{"formula": "tetragonal titanium trialuminide", "sg": "No. 139", "case": "free-standing wire, 1.06 nm across and running along [001],, D022 structure, 48 atoms per repeat, as Al36Ti12, 300 K, current along the wire, by projection on atomic spheres", "xc": "r2SCAN", "remark": "partly reconstructed from the ideal cut; magnetic here, unlike the bulk, perhaps spuriously; functionals differ widely on its moments; another spin state competes", "ballistic conductance projected onto the under-coordinated atoms, normalised to the total [%]": 73.0}
{"formula": "CuAl2", "sg": "I4/mcm", "case": "free-standing 0.75 nm thick (101) film, 12 atomic layers, both faces Al-terminated and cut 0.34 Å above the next Cu layer, with 4.3 O atoms/nm² adsorbed in an ordered layer on the top face, 300 K, current along [1-1-1], by projection on atomic spheres", "xc": "r2SCAN", "G_layer/G_total (ballistic, layer 12 from the top, Al) [%]": 5.6}